DFT results

Q: What does DFT (PBEsol) give for Co3 Fe5 [Im3̄m, No. 229] (under biaxial strain of +1.6% in the (001) plane)?
A: The D(E) averaged from about 0.2 eV below to about 0.2 eV above EF is 0.484 states/eV per atom, the spin polarization near EF is -34.84 %, the maximum local spin moment is 2.662 Bohr magnetons, the energy relative to the unstrained structure is 5.176 meV/atom and the direction-averaged in-plane stress σip (positive for tension) is 4.901 GPa.

Q: What does r²SCAN+D3(BJ) give for Ag5 In4 Sn1 [Cm, No. 8]?
A: The D(E) averaged from about 0.2 eV below to about 0.2 eV above EF is 0.319 states/eV per atom.

Task: estimate the DFT (PBEsol) result for a nanosheet of TaTe₂ (tantalum(IV) telluride) (remark: doubtful).
Answer: D(E) averaged from about 0.2 eV below to about 0.2 eV above EF 0.655 states/eV per atom

Q: What does DFT (PBE) give for P4 Sb2 Zn3 [P4̄3m, No. 215] (remark: doubtful)?
A: The D(E) averaged from about 0.2 eV below to about 0.2 eV above EF is 0.180 states/eV per atom.